Simulation summary

Formula, Symmetry, System, Theory, Result
orthorhombic Cs2NiSb2, Cmcm, temperature: 300, "Boltzmann equation in PET-MAD, on a structure that the potential relaxed and DFT didn't", "κ_C/(κ_P + κ_C) at room temperature (phonon BTE, ML potential) 12 %; relative contribution of four-phonon processes to the scattering of heat-carrying modes at room temperature, from the Boltzmann transport equation with a machine-learned potential 27 %; thermal-conductivity-weighted median phonon mean free path at room temperature from the BTE with a machine-learning interatomic potential 11.4 nm"
orthorhombic Cs2GeAs2, Ibam, temperature: 300, "Boltzmann equation in PET-MAD, on a structure that the potential relaxed and DFT didn't", "κ_C/(κ_P + κ_C) at room temperature (phonon BTE, ML potential) 10 %; relative contribution of four-phonon processes to the scattering of heat-carrying modes at room temperature, from the Boltzmann transport equation with a machine-learned potential 9 %; thermal-conductivity-weighted median phonon mean free path at room temperature from the BTE with a machine-learning interatomic potential 5.5 nm"
tetragonal vanadium(V) oxide (V2O5), P4/n, temperature: 300, "Boltzmann equation in PET-MAD, on a structure that the potential relaxed and DFT didn't", "κ_C/(κ_P + κ_C) at room temperature (phonon BTE, ML potential) 14 %; relative contribution of four-phonon processes to the scattering of heat-carrying modes at room temperature, from the Boltzmann transport equation with a machine-learned potential 12 %; thermal-conductivity-weighted median phonon mean free path at room temperature from the BTE with a machine-learning interatomic potential 16.3 nm"
AcBO3, P21/m, temperature: 300, "Boltzmann equation in PET-MAD, on a structure that the potential relaxed and DFT didn't", "κ_C/(κ_P + κ_C) at room temperature (phonon BTE, ML potential) 9 %; relative contribution of four-phonon processes to the scattering of heat-carrying modes at room temperature, from the Boltzmann transport equation with a machine-learned potential 9 %; thermal-conductivity-weighted median phonon mean free path at room temperature from the BTE with a machine-learning interatomic potential 14.7 nm"
trigonal platinum diselenide (PtSe2), P-3m1, temperature: 300, "Boltzmann equation in PET-MAD, on a structure that the potential relaxed and DFT didn't", "κ_C/(κ_P + κ_C) at room temperature (phonon BTE, ML potential) 0.0 %; relative contribution of four-phonon processes to the scattering of heat-carrying modes at room temperature, from the Boltzmann transport equation with a machine-learned potential 5 %; thermal-conductivity-weighted median phonon mean free path at room temperature from the BTE with a machine-learning interatomic potential 105.7 nm"
orthorhombic Na2CuP, Cmcm, temperature: 300, "Boltzmann equation in PET-MAD, on a structure that the potential relaxed and DFT didn't", "κ_C/(κ_P + κ_C) at room temperature (phonon BTE, ML potential) 7 %; relative contribution of four-phonon processes to the scattering of heat-carrying modes at room temperature, from the Boltzmann transport equation with a machine-learned potential 11 %; thermal-conductivity-weighted median phonon mean free path at room temperature from the BTE with a machine-learning interatomic potential 10.1 nm"
hexagonal Ba3GaN3, P63/m, temperature: 300, "Boltzmann equation in PET-MAD, on a structure that the potential relaxed and DFT didn't", "κ_C/(κ_P + κ_C) at room temperature (phonon BTE, ML potential) 9 %; relative contribution of four-phonon processes to the scattering of heat-carrying modes at room temperature, from the Boltzmann transport equation with a machine-learned potential 10 %; thermal-conductivity-weighted median phonon mean free path at room temperature from the BTE with a machine-learning interatomic potential 22.1 nm"
monoclinic RuSbS, P21/c, temperature: 300, "Boltzmann equation in PET-OMAD, on a structure that the potential relaxed and DFT didn't", "κ_C/(κ_P + κ_C) at room temperature (phonon BTE, ML potential) 0.0 %; relative contribution of four-phonon processes to the scattering of heat-carrying modes at room temperature, from the Boltzmann transport equation with a machine-learned potential 2 %; thermal-conductivity-weighted median phonon mean free path at room temperature from the BTE with a machine-learning interatomic potential 134.3 nm"
orthorhombic Rb2CuP, Cmcm, temperature: 300, "Boltzmann equation in PET-OMat, on a structure that the potential relaxed and DFT didn't", "κ_C/(κ_P + κ_C) at room temperature (phonon BTE, ML potential) 16 %; relative contribution of four-phonon processes to the scattering of heat-carrying modes at room temperature, from the Boltzmann transport equation with a machine-learned potential 21 %; thermal-conductivity-weighted median phonon mean free path at room temperature from the BTE with a machine-learning interatomic potential 6.1 nm"
LiPbIO6, P-31c, temperature: 300, "Boltzmann equation in PET-MAD, on a structure that the potential relaxed and DFT didn't", "κ_C/(κ_P + κ_C) at room temperature (phonon BTE, ML potential) 3 %; relative contribution of four-phonon processes to the scattering of heat-carrying modes at room temperature, from the Boltzmann transport equation with a machine-learned potential 3 %; thermal-conductivity-weighted median phonon mean free path at room temperature from the BTE with a machine-learning interatomic potential 59.3 nm"
orthorhombic Cs3InP2, Ibam, temperature: 300, "Boltzmann equation in PET-MAD, on a structure that the potential relaxed and DFT didn't", "κ_C/(κ_P + κ_C) at room temperature (phonon BTE, ML potential) 11 %; relative contribution of four-phonon processes to the scattering of heat-carrying modes at room temperature, from the Boltzmann transport equation with a machine-learned potential 13 %; thermal-conductivity-weighted median phonon mean free path at room temperature from the BTE with a machine-learning interatomic potential 5.7 nm"
monoclinic indium(III) selenide (In2Se3), C2/m, temperature: 300, "Boltzmann equation in PET-MAD, on a structure that the potential relaxed and DFT didn't", "κ_C/(κ_P + κ_C) at room temperature (phonon BTE, ML potential) 12 %; relative contribution of four-phonon processes to the scattering of heat-carrying modes at room temperature, from the Boltzmann transport equation with a machine-learned potential 12 %; thermal-conductivity-weighted median phonon mean free path at room temperature from the BTE with a machine-learning interatomic potential 8.5 nm"
orthorhombic CsK2AuO2, Pnnm, temperature: 300, "Boltzmann equation in PET-MAD, on a structure that the potential relaxed and DFT didn't", "κ_C/(κ_P + κ_C) at room temperature (phonon BTE, ML potential) 24 %; relative contribution of four-phonon processes to the scattering of heat-carrying modes at room temperature, from the Boltzmann transport equation with a machine-learned potential 14 %; thermal-conductivity-weighted median phonon mean free path at room temperature from the BTE with a machine-learning interatomic potential 3.6 nm"
orthorhombic Rb2HfAs2, Ibam, temperature: 300, "Boltzmann equation in PET-OMAD, on a structure that the potential relaxed and DFT didn't", "κ_C/(κ_P + κ_C) at room temperature (phonon BTE, ML potential) 12 %; relative contribution of four-phonon processes to the scattering of heat-carrying modes at room temperature, from the Boltzmann transport equation with a machine-learned potential 20 %; thermal-conductivity-weighted median phonon mean free path at room temperature from the BTE with a machine-learning interatomic potential 6.4 nm"
wurtzite CdSe, P63mc, "temperature: 300, grain: 50", "Boltzmann equation in PET-MAD, on a structure that the potential relaxed and DFT didn't", "κ_C/(κ_P + κ_C) at room temperature (phonon BTE, ML potential) 1 %; relative contribution of four-phonon processes to the scattering of heat-carrying modes at room temperature, from the Boltzmann transport equation with a machine-learned potential 42 %; thermal-conductivity-weighted median phonon mean free path at room temperature from the BTE with a machine-learning interatomic potential 140.5 nm; mean LTC in 50 nm grains at room temperature from Boltzmann transport calculations using a machine-learned force field 2.38 W m⁻¹ K⁻¹"
tetragonal YbB2S4, I422, temperature: 300, "Boltzmann equation in PET-OMat, on a structure that the potential relaxed and DFT didn't", "κ_C/(κ_P + κ_C) at room temperature (phonon BTE, ML potential) 3 %; relative contribution of four-phonon processes to the scattering of heat-carrying modes at room temperature, from the Boltzmann transport equation with a machine-learned potential 5 %; thermal-conductivity-weighted median phonon mean free path at room temperature from the BTE with a machine-learning interatomic potential 23.0 nm"
YBO3, R-3c, "temperature: 300, grain: 20", "Boltzmann equation in PET-MAD, on a structure that the potential relaxed and DFT didn't", "κ_C/(κ_P + κ_C) at room temperature (phonon BTE, ML potential) 5 %; relative contribution of four-phonon processes to the scattering of heat-carrying modes at room temperature, from the Boltzmann transport equation with a machine-learned potential 7 %; thermal-conductivity-weighted median phonon mean free path at room temperature from the BTE with a machine-learning interatomic potential 15.2 nm; mean LTC in 20 nm grains at room temperature from Boltzmann transport calculations using a machine-learned force field 3.75 W m⁻¹ K⁻¹"
SrHgSn2O6, Pmn21, temperature: 300, "Boltzmann equation in PET-MAD, on a structure that the potential relaxed and DFT didn't", "κ_C/(κ_P + κ_C) at room temperature (phonon BTE, ML potential) 28 %; relative contribution of four-phonon processes to the scattering of heat-carrying modes at room temperature, from the Boltzmann transport equation with a machine-learned potential 14 %; thermal-conductivity-weighted median phonon mean free path at room temperature from the BTE with a machine-learning interatomic potential 4.0 nm"
monoclinic CsIn3Ga2Te8, C2/m, temperature: 300, "Boltzmann equation in PET-MAD, on a structure that the potential relaxed and DFT didn't", "κ_C/(κ_P + κ_C) at room temperature (phonon BTE, ML potential) 26 %; relative contribution of four-phonon processes to the scattering of heat-carrying modes at room temperature, from the Boltzmann transport equation with a machine-learned potential 14 %; thermal-conductivity-weighted median phonon mean free path at room temperature from the BTE with a machine-learning interatomic potential 3.0 nm"
CaNb2O4, Pbcm, temperature: 300, "Boltzmann equation in PET-MAD, on a structure that the potential relaxed and DFT didn't", "κ_C/(κ_P + κ_C) at room temperature (phonon BTE, ML potential) 2 %; relative contribution of four-phonon processes to the scattering of heat-carrying modes at room temperature, from the Boltzmann transport equation with a machine-learned potential 5 %; thermal-conductivity-weighted median phonon mean free path at room temperature from the BTE with a machine-learning interatomic potential 40.9 nm"
monoclinic Li3Y2Rh9O18, C2/m, temperature: 300, "Boltzmann equation in PET-MAD, on a structure that the potential relaxed and DFT didn't", "κ_C/(κ_P + κ_C) at room temperature (phonon BTE, ML potential) 10 %; relative contribution of four-phonon processes to the scattering of heat-carrying modes at room temperature, from the Boltzmann transport equation with a machine-learned potential 17 %; thermal-conductivity-weighted median phonon mean free path at room temperature from the BTE with a machine-learning interatomic potential 15.7 nm"
monoclinic platinum dioxide (PtO2), C2/m, temperature: 300, "Boltzmann equation in PET-MAD, on a structure that the potential relaxed and DFT didn't", "κ_C/(κ_P + κ_C) at room temperature (phonon BTE, ML potential) 0.0 %; relative contribution of four-phonon processes to the scattering of heat-carrying modes at room temperature, from the Boltzmann transport equation with a machine-learned potential 3 %; thermal-conductivity-weighted median phonon mean free path at room temperature from the BTE with a machine-learning interatomic potential 123.9 nm"
Na2HgSnSe4, Pmn21, temperature: 300, "Boltzmann equation in PET-MAD, on a structure that the potential relaxed and DFT didn't", "κ_C/(κ_P + κ_C) at room temperature (phonon BTE, ML potential) 28 %; relative contribution of four-phonon processes to the scattering of heat-carrying modes at room temperature, from the Boltzmann transport equation with a machine-learned potential 27 %; thermal-conductivity-weighted median phonon mean free path at room temperature from the BTE with a machine-learning interatomic potential 5.1 nm"
Ag2BeSiO4, I-4, temperature: 300, "Boltzmann equation in PET-MAD, on a structure that the potential relaxed and DFT didn't", "κ_C/(κ_P + κ_C) at room temperature (phonon BTE, ML potential) 15 %; relative contribution of four-phonon processes to the scattering of heat-carrying modes at room temperature, from the Boltzmann transport equation with a machine-learned potential 22 %; thermal-conductivity-weighted median phonon mean free path at room temperature from the BTE with a machine-learning interatomic potential 2.6 nm"
fergusonite yttrium niobate, -, temperature: 300, "Boltzmann equation in PET-MAD, on a structure that the potential relaxed and DFT didn't", "κ_C/(κ_P + κ_C) at room temperature (phonon BTE, ML potential) 11 %; relative contribution of four-phonon processes to the scattering of heat-carrying modes at room temperature, from the Boltzmann transport equation with a machine-learned potential 6 %; thermal-conductivity-weighted median phonon mean free path at room temperature from the BTE with a machine-learning interatomic potential 11.1 nm"
tetragonal Cu2BeTiS4, P-42m, temperature: 300, "Boltzmann equation in PET-MAD, on a structure that the potential relaxed and DFT didn't", "κ_C/(κ_P + κ_C) at room temperature (phonon BTE, ML potential) 3 %; relative contribution of four-phonon processes to the scattering of heat-carrying modes at room temperature, from the Boltzmann transport equation with a machine-learned potential 7 %; thermal-conductivity-weighted median phonon mean free path at room temperature from the BTE with a machine-learning interatomic potential 57.7 nm"
defect chalcopyrite mercury thiogallate, -, temperature: 300, "Boltzmann equation in PET-MAD, on a structure that the potential relaxed and DFT didn't", "κ_C/(κ_P + κ_C) at room temperature (phonon BTE, ML potential) 3 %; relative contribution of four-phonon processes to the scattering of heat-carrying modes at room temperature, from the Boltzmann transport equation with a machine-learned potential 13 %; thermal-conductivity-weighted median phonon mean free path at room temperature from the BTE with a machine-learning interatomic potential 77.6 nm"
orthorhombic zinc chloride (ZnCl2), Pna21, temperature: 300, "Boltzmann equation in PET-MAD, on a structure that the potential relaxed and DFT didn't", "κ_C/(κ_P + κ_C) at room temperature (phonon BTE, ML potential) 20 %; relative contribution of four-phonon processes to the scattering of heat-carrying modes at room temperature, from the Boltzmann transport equation with a machine-learned potential 24 %; thermal-conductivity-weighted median phonon mean free path at room temperature from the BTE with a machine-learning interatomic potential 7.7 nm"
cubic KScSn, F-43m, "temperature: 300, grain: 50", "Boltzmann equation in PET-MAD, on a structure that the potential relaxed and DFT didn't", "κ_C/(κ_P + κ_C) at room temperature (phonon BTE, ML potential) 10 %; relative contribution of four-phonon processes to the scattering of heat-carrying modes at room temperature, from the Boltzmann transport equation with a machine-learned potential 26 %; thermal-conductivity-weighted median phonon mean free path at room temperature from the BTE with a machine-learning interatomic potential 17.0 nm; mean LTC in 50 nm grains at room temperature from Boltzmann transport calculations using a machine-learned force field 0.74 W m⁻¹ K⁻¹"
Tl2HfSe3, P21/m, temperature: 300, "Boltzmann equation in PET-MAD, on a structure that the potential relaxed and DFT didn't", "κ_C/(κ_P + κ_C) at room temperature (phonon BTE, ML potential) 14 %; relative contribution of four-phonon processes to the scattering of heat-carrying modes at room temperature, from the Boltzmann transport equation with a machine-learned potential 13 %; thermal-conductivity-weighted median phonon mean free path at room temperature from the BTE with a machine-learning interatomic potential 9.4 nm"
tetragonal KSb, I4/mmm, temperature: 300, "Boltzmann equation in PET-MAD, on a structure that the potential relaxed and DFT didn't", "κ_C/(κ_P + κ_C) at room temperature (phonon BTE, ML potential) 6 %; relative contribution of four-phonon processes to the scattering of heat-carrying modes at room temperature, from the Boltzmann transport equation with a machine-learned potential 10 %; thermal-conductivity-weighted median phonon mean free path at room temperature from the BTE with a machine-learning interatomic potential 21.0 nm"
rhombohedral K4CdAs2, R-3m, temperature: 300, "Boltzmann equation in PET-MAD, on a structure that the potential relaxed and DFT didn't", "κ_C/(κ_P + κ_C) at room temperature (phonon BTE, ML potential) 11 %; relative contribution of four-phonon processes to the scattering of heat-carrying modes at room temperature, from the Boltzmann transport equation with a machine-learned potential 11 %; thermal-conductivity-weighted median phonon mean free path at room temperature from the BTE with a machine-learning interatomic potential 14.4 nm"